With vdW-DF-cx, we obtain for CaO6Sn2Sr (space group P4/mmm, no. 123) (remark: doubtful) a hole eff. mass (directional harmonic avg.) of 1.042 m_0.
With r2SCAN, we obtain for PbFCl-type ClFSr (ε = +3% along [100], all other strain components zero) a hole eff. mass (directional harmonic avg.) of 1.579 m_0.
Calculations on H2HfO6Sb2 (space group P-3m1, no. 164) with PBE+D3(BJ) yield a hole eff. mass (directional harmonic avg.) of 2.474 m_0.
With LDA, we obtain for orthorhombic silicon diselenide (space group Ibam, no. 72) a hole eff. mass (directional harmonic avg.) of 1.334 m_0.
With r2SCAN, we obtain for ideal beta-cristobalite germanium dioxide (space group Fd-3m, no. 227) (remark: doubtful) a hole eff. mass (directional harmonic avg.) of 1.953 m_0.
Calculations on GaIn3Te4 (space group P3m1, no. 156) (-3% equibiaxial strain in (0001)) with PBE+D3(BJ) yield a hole eff. mass (directional harmonic avg.) of 0.180 m_0, an energy difference ΔE with respect to the unstrained lattice of 13.89 meV per atom and an average of the two in-plane principal stresses (tension taken as positive) of -2.212 GPa.
With r2SCAN, we obtain for Cd3SeTe2 (space group Imm2, no. 44) (+1.5% equibiaxial strain in (010)) a hole eff. mass (directional harmonic avg.) of 0.221 m_0, an energy difference ΔE with respect to the unstrained lattice of 2.876 meV per atom and an average of the two in-plane principal stresses (tension taken as positive) of 1.039 GPa.
Calculations on MoS8W3 (space group Imm2, no. 44) (+0.8% equibiaxial strain in (001)) with GFN1-xTB (tight binding) yield a hole eff. mass (directional harmonic avg.) of 0.785 m_0, an energy difference ΔE with respect to the unstrained lattice of 0.963 meV per atom and an average of the two in-plane principal stresses (tension taken as positive) of 1.090 GPa.